DFT results

According to r²SCAN+D3(BJ), TaSe₂ [No. 166] has a unit-cell parameter a of 3.479 Å, a c-axis length of 19.22 Å, a calculated density of 8.377 g cm⁻³, an average distance from each atom to its closest neighbor of 2.590 Å, a shortest Ta–neighbor distance in the first coordination shell of 2.590 Å and a maximum distance from Ta to its first-shell neighbors of 2.590 Å. Experimentally, it has a = 3.428, c = 19.1 Å (3R, phase reported at Ta excess x 0.03-0.25) and a density of 8.593 g/cm³ (CdCl2 type, powder, X-ray density).

At the r²SCAN level, Cu2HgGeSe2Te2 [Fmm2] (-1.6% biaxial strain in the (010) plane) shows a unit-cell parameter a of 8.343 Å, a lattice constant b of 8.621 Å, a c-axis length of 11.31 Å, a calculated density of 6.644 g cm⁻³, an average distance from each atom to its closest neighbor of 2.488 Å and a shortest Te–neighbor distance in the first coordination shell of 2.535 Å.

At the r²SCAN level, LaIrNi [P-6m2] shows a unit-cell parameter a of 4.148 Å, a c-axis length of 4.113 Å, a calculated density of 10.56 g cm⁻³ and an average distance from each atom to its closest neighbor of 2.649 Å.

At the r²SCAN level, Si₂CGe [No. 31] shows a unit-cell parameter a of 3.363 Å, a lattice constant b of 6.284 Å, a c-axis length of 5.621 Å, a calculated density of 3.937 g cm⁻³, an average distance from each atom to its closest neighbor of 2.028 Å and a shortest Si–neighbor distance in the first coordination shell of 1.915 Å.

According to r²SCAN, ordered MgSe₀.₅Te₀.₅ [No. 166] (at 4 GPa) has a unit-cell parameter a of 3.955 Å, a c-axis length of 19.40 Å, a calculated density of 4.838 g cm⁻³, an average distance from each atom to its closest neighbor of 2.767 Å, a shortest Te–neighbor distance in the first coordination shell of 2.864 Å and a maximum distance from Te to its first-shell neighbors of 2.864 Å.

At the GGA-PBEsol level, MnRhTe [No. 216] shows a unit-cell parameter a of 6.060 Å, a calculated density of 8.519 g cm⁻³ and an average distance from each atom to its closest neighbor of 2.624 Å.

At the r²SCAN level, Pb₂C [No. 119] shows a unit-cell parameter a of 3.666 Å, a c-axis length of 22.31 Å, a calculated density of 9.447 g cm⁻³ and an average distance from each atom to its closest neighbor of 2.470 Å.

According to r²SCAN, Cs2GeCl5Br [I4mm] has a unit-cell parameter a of 7.433 Å, a c-axis length of 10.28 Å, a calculated density of 3.483 g cm⁻³ and an average distance from each atom to its closest neighbor of 2.640 Å.

At the r²SCAN level, Rb₄HFBr₂ [No. 10] shows a unit-cell parameter a of 7.742 Å, a lattice constant b of 4.477 Å, a c-axis length of 7.878 Å, a calculated density of 3.357 g cm⁻³, an average distance from each atom to its closest neighbor of 3.076 Å and a β (conventional cell) of 109.1 °.

According to r²SCAN, ordered In₀.₂₅Ga₀.₇₅N [No. 25] (at 4 GPa) has a unit-cell parameter a of 3.237 Å, a lattice constant b of 6.520 Å, a c-axis length of 4.597 Å, a calculated density of 6.504 g cm⁻³, an average distance from each atom to its closest neighbor of 1.961 Å and a shortest Ga–neighbor distance in the first coordination shell of 1.931 Å.

At the r²SCAN level, Ti₃VC₂N₂ [No. 99] shows a unit-cell parameter a of 2.991 Å, a c-axis length of 8.508 Å, a calculated density of 5.380 g cm⁻³ and an average distance from each atom to its closest neighbor of 2.080 Å.

According to r²SCAN, MgSnTe2 [R-3m] (at 2 GPa) has a unit-cell parameter a of 4.305 Å, a c-axis length of 42.38 Å, a calculated density of 5.833 g cm⁻³, an average distance from each atom to its closest neighbor of 3.022 Å, a shortest Te–neighbor distance in the first coordination shell of 2.963 Å and a maximum distance from Te to its first-shell neighbors of 3.141 Å.